Calculated properties

r2SCAN+SOC gives BeAu2SiS4 (No. 82) a V/N of 18.7 Å3/atom. PET-OMat-S (machine-learned potential) predicts that ordered Ba0.5Sr0.5Te (No. 123) (+2% strain along the [001] axis, no transverse cell relaxation) has an energy relative to the unstrained structure of 3.215 meV/atom and a uniaxial tensile stress (negative in compression) of 1.194 GPa.